First-principles data

Rb2SnF6 (space group P-3m1), (10-10) surface, 10.7 Å film / LDA (remark: doubtful: it includes the strain energy of another functional's geometry) / surface energy 0.25 J/m²
GeSi5C6 (space group P3m1), neutral Ge on the Si site (site 4 of 5), 48-atom supercell / HSE06@PBE / calculated widest gap near the Fermi level 2.580 eV / calculated gap between filled and empty levels 2.580 eV
cubic CdSe (space group F-43m) / PBEsol / shear modulus (Hill average) 15.62 GPa / Young's modulus (Hill average) 42.63 GPa / elastic constant C11 64.63 GPa / elastic constant C12 46.61 GPa / elastic constant C44 22.57 GPa / Poisson's ratio (Hill average) 0.365 [experimental value: CdSe (F-43m): Young's modulus = 53 GPa (film, on GaSb (211)B substrate, nanoindentation); CdSe (P63mc): shear modulus = 15.3 GPa, Poisson's ratio = 0.37]
Sn4Sb2BrCl (space group P2/m) / MACE-MPA-0 (machine-learned potential) / volume 31.4 Å³ per atom
Li2SnF6 (space group P-31m), (10-10) surface plane, 8.7-Å-thick slab / RPBE / surface energy 0.28 J/m²
W3S5Se, neutral S vacancy (site 5 of 5) in a sheet, 27-atom supercell, elemental reference states / PBEsol / formation energy 3.20 eV
Ag, (0001) film, about 14 Å thick, with nickel in place of the outermost silver / PBE (remark: doubtful) / net magnetic moment 0.22 μB per atom
CsCrS2 (space group R-3m) / r²SCAN / lattice constant a 3.719 Å / lattice constant c 23.17 Å
TlSe (space group I4/mcm), (101) surface, 10.3 Å film / PBE (remark: doubtful: the cells may differ in a second way, such as a distortion that only some of them made, so their differences needn't come from the stated change) / electron affinity 4.33 eV
NbMoS4 (space group Pmma), sheet, 1 layer / PBE+D3(BJ) / formation energy -0.97 eV per atom
GeS (space group R3m), (11-20) surface, 5.6 Å film / PBE / surface energy 0.28 J/m²
ZrSn2PtSe8 (space group P2/m), sheet, 1 layer thick / PBE+D3(BJ) / formation energy -0.46 eV per atom